Computed values

When one Ca atom on free-standing monolayer 1H-WSe2 with O in place of one Se of the upper face (where it lands from above, in a periodic sheet of 81 atoms) is calculated with HSE06+rVV10 on r²SCAN+rVV10 geometries (remark: the spin state depends on the k-mesh), the highest filled level relative to the vacuum (on the atom's side) is -3.57 eV and the lowest empty level relative to the vacuum (on the atom's side) is -3.27 eV. We ran PBEsol on rescaled r²SCAN geometries on a free-standing (11-20) slab, 1.13 nm thick, of hexagonal molybdenum phosphide (P-6m2) (7 atomic planes, ordered array of 5.6 Cl adatoms per nm² on the upper surface) (remark: not checked against measurements; the adsorbed atoms are so close that they probably repel and overlap) and found that its adsorption energy per Cl atom (against ½ Cl2, negative if bound, without zero-point energy) is -2.70 eV. When Sn on Zn's site with added H near the interface of amorphous Al2O3 on ZnO(11-20) (2.3 Å into the ZnO from interface 1) is calculated with HISS (remark: one site in one model; one charge is only metastable; the same calculation in HSE06 missed its lab check), the transition level above valence band of ZnO (+3/+2) is 3.56 eV. We ran r2SCAN on an In atom (bonded to 5 O; 3.10 Å from the defect) at an O vacancy holding two H (charge +2; as one H on metal and a hydroxyl; the missing O was bonded to 4 Zn; nearest metals Zn at 1.7 Å, Zn at 2.0 Å, Zn at 2.2 Å, Zn at 2.6 Å and In at 3.1 Å) in amorphous indium zinc oxide with an atomic In:Zn ratio of 1:5 (remark: such values missed their lab check, which had only other elements; a learned potential made the glass; includes a lasting rearrangement of the glass) and found that its quadrupole coupling C_Q of ¹¹⁵In is -207 MHz and its field-gradient asymmetry η is 0.48. We ran LC-ωPBE-D3(BJ)/SMD//B3LYP-D4 with no outer waters and a literature proton hydration energy on the redox pair [Ru(HO2)3(H2O)3]⁺/[Ru(HO2)3(H2O)3]⁰ (aqueous, n = 1) (ligand, in any protonation state: peroxide) (remark: the same calculation in ωB97M-V/SMD missed its lab check; the method's mean absolute error on like measurements is 0.44 V; a structure keeps a stray imaginary mode) and found that its standard reduction potential vs SHE is 0.71 V. We ran r²SCAN+rVV10//rev-vdW-DF2 on the reaction CoCl2* + SiH3* → CoCl* + SiH3Cl* on Co/Si-terminated CoSi2(110) (remark: this method puts whole depositions too far uphill) and found that its reaction energy (each species adsorbed separately) is 0.18 eV. We ran ωB97M-V//ωB97X-D3(BJ) on the gas-phase ligand exchange Hf(N(CH3)2)3Cp + Al(CH3)3 → Hf(N(CH3)2)2(CH3)Cp + Al(N(CH3)2)(CH3)2 (remark: not checked against measurements) and found that its reaction enthalpy at 298 K is -0.8 kJ/mol, its Gibbs energy of reaction at 100 °C and 1 bar is -0.6 kJ/mol, its Gibbs energy of reaction at 200 °C and 1 bar is -1.4 kJ/mol, its Gibbs energy of reaction at 300 °C and 1 bar is -2.3 kJ/mol and its Gibbs energy of reaction at 400 °C and 1 bar is -3.4 kJ/mol. We ran r²SCAN on HSE06 geometries on Y on Al's site next to interstitial H in wurtzite AlN (P63mc) (charge 0, spin 1/2, about Cs symmetry, nucleus: N with 4 Al at 1.89 to 1.93 Å and 1 H at 2.04 Å, 2.04 Å from the atom with the most spin, mean of 2 alike) (remark: this charge is never the stable one; in a test radical the isotropic part was over 25% off the all-electron value) and found that its isotropic ¹⁴N hyperfine coupling a is 18.2 MHz and its axial ¹⁴N hyperfine coupling b (A∥ = a + 2b) is 4.94 MHz. When gaseous MnCp(CO)(OH2) (name: aqua(carbonyl)(cyclopentadienyl)manganese) is calculated with PBE0-D3(BJ)//ωB97X-D3(BJ) (remark: not checked against measurements; a ground state's spin is unsure), the vertical ionization energy is 6.06 eV, the adiabatic ionization energy is 5.59 eV, the vertical electron affinity is 0.28 eV and the adiabatic electron affinity (the anion is in loosely held pieces) is 0.86 eV. When W substituting for Al at the Σ5 (210)[001] symmetric tilt grain boundary in CsCl-type NiAl (1.36 solute atoms per nm²) is calculated with RPBE (remark: not checked against measurements), the segregation energy from the same sort of site in bulk NiAl (negative if bound) (most stable site) is -0.75 eV. We ran RPBE//rev-vdW-DF2 on CH2CH2OH adsorbed on Ir(111) precovered with 7.8 Cl per nm² (1.03 nm² cell) (remark: the same calculation in rev-vdW-DF2 missed its lab check on clean surfaces; the layer rearranges into a higher form than its reference, and a lower one may exist; the search may have missed a lower arrangement of the layer) and found that its formation energy (against CH4(g), H2O(g) and H2(g)) is 3.83 eV and its change in adsorption energy from the clean surface (positive if weaker) is 1.42 eV. When a wurtzite AlN(0001) thin-film capacitor with its top and bottom Pt(111) electrodes shorted together (8 cation planes thick, fcc Pt strained to fit the film, abrupt single-domain model, with 1 N added for each outermost cation at its top interface, polarized away from the top interface, planes counted from the interface that the polarization points away from) is calculated with r²SCAN+rVV10 (remark: not checked against measurements; an electrode reconstructed), the density of states at the Fermi level in cation plane 7 is 0.0039 per eV per cation and the density of states at the Fermi level in cation plane 8 is 0.0084 per eV per cation.